First-principles data

At the r2SCAN+rVV10 level, an isolated slab with 6 metal-atom layers built from bulk antipolar Pbca HfO2 in the (010) orientation (hkl in the 10.0 × 5.2 × 5.0 Å cell setting, 2 H2O/50 Å² adsorbed on each face) (remark: not checked against measurements; sensitive to the arrangement of H) shows a magnitude of the difference between its faces' vacuum levels of 0.01 eV and a change in ionisation energy from the bare film (from the bulk band edge, mean of both faces) of -2.08 eV.
According to LDA on r2SCAN+rVV10 geometries, an isolated slab with 5 metal-atom layers built from bulk antipolar Pbca ZrO2 in the (211) orientation (hkl in the 10.1 × 5.3 × 5.1 Å cell setting, 8 H2O/91 Å² adsorbed on each face) (remark: not checked against measurements; some molecules are loosely bound and turn easily; sensitive to the arrangement of H) has a magnitude of the difference between its faces' vacuum levels of 0.00 eV.
At the r2SCAN on r2SCAN+rVV10 geometries level, a free-standing (010) film of 6 cation layers cut from polar orthorhombic (Pca21) Hf0.5Zr0.5O2 (polar axis c, Hf and Zr in alternate planes, with 1 × (O replaced by NH) on each face per 27 Å² cell) (remark: not checked against measurements; sensitive to the arrangement of H) shows a magnitude of the difference between its faces' vacuum levels of 0.04 eV.
At the r2SCAN on r2SCAN+rVV10 geometries level, a free-standing (101)-cut membrane of rutile-structured TiO2 (P42/mnm) comprising 6 cationic layers (2×1 in-plane cell, uptake of 3 H2O per face per 50 Å²) (remark: not checked against measurements; sensitive to the arrangement of H) shows a magnitude of the difference between its faces' vacuum levels of 0.08 eV.